Formula	Space group	experimental value	Functional	Remark	Energy of formation [eV per atom]
ZrSSe	P21/m	-	MACE-MPA-0 (machine-learned potential)	doubtful: it includes the strain energy of another functional's geometry	-1.42
BeGeF4	No. 62	-	LDA	doubtful: it includes the strain energy of another functional's geometry	-2.78
TaWSe4	No. 187	-	PBE+D3(BJ)	-	-0.67
K2ZnMn2O6	No. 20	-	PBE+U	-	-1.74
LiPbTiH6	No. 129	-	PET-OMat-S (machine-learned potential)	-	0.11
TiO2	P42/nmc	TiO2 (rutile, P42/mnm): formation enthalpy = -945 kJ/mol, or -3.26 eV/atom (298.15 K)	vdW-DF-cx	-	-3.24
ZrWO5	No. 6	-	r²SCAN	doubtful	-2.83
cubic perovskite BiAlO3	-	-	r²SCAN	doubtful: it includes the strain energy of another functional's geometry	-2.25
Pb2SnTiO6	No. 25	-	PBE	-	-1.82
Ta2NbC2Si	No. 107	-	PBEsol	-	-0.36
TiIr2NiSi4	Pm	-	PBE	-	-0.41
BaAl2SnO6	R32	-	PBEsol	-	-2.42
Na6MnO5	I4mm	-	PBE+U	-	-1.63
alpha-PbO2-type SnO2	Pbcn	SnO2 (tetragonal, P42/mnm): formation enthalpy = -581 kJ/mol, or -2.01 eV/atom (293 K)	RPBE	doubtful: it includes the strain energy of another functional's geometry	-1.43
SnPbSTe	No. 160	-	LDA	doubtful: it includes the strain energy of another functional's geometry	-0.41
PtNiGe2	No. 11	-	PET-OMat-S (machine-learned potential)	-	-0.38